Simulation summary

Crystal & Space group & Case & Functional & Calculated minimum direct band gap [eV] \\
\hline
tetragonal CsBr2 & I4/mmm, tetragonal & (110)-oriented surface, t_film = 13.8 Å & HISS+SOC & 3.522 \\
rhombohedral SnLiBr3 & R3c, rhombohedral & (11-20)-oriented surface, t_film = 7.2 Å & HISS & 4.078 \\
orthorhombic ZnBaO2 & Pna21, orthorhombic & (010)-oriented surface, t_film = 3.7 Å & HSE12 & 3.773 \\
rhombohedral AlCoLa2O6 & R-3, rhombohedral & (11-20)-oriented surface, t_film = 8.0 Å & GGA-PBEsol & 0.322 \\
In2ZrI6 & R-3 & sheet, 1 layer & rVV10 & 1.434 \\
tetragonal MoCu2Se4 & I-42m, tetragonal & - & rVV10 & 1.020 \\
trigonal AlIn3As4 & P3m1, trigonal & (11-20)-oriented surface, t_film = 8.4 Å & HISS & 2.181 \\
monoclinic In2SSe2 & C2/m, monoclinic & - & LDA & 1.118 \\
tetragonal SnZnCs2Te4 & I-42m, tetragonal & (100)-oriented surface, t_film = 4.5 Å & GGA-PBEsol & 1.521 \\
trigonal ScBN2 & P3m1, trigonal & (11-20)-oriented surface, t_film = 6.1 Å & HSE & 1.939 \\
Cs2In2As2O & C2/m & (010) surface, 4.3 Å film & HSEsol & 1.376 \\
orthorhombic MoWS3Se & Pmn21, orthorhombic & two-dimensional (2D) nanosheet, 1 ML & r2SCAN+D3(BJ) & 1.815 \\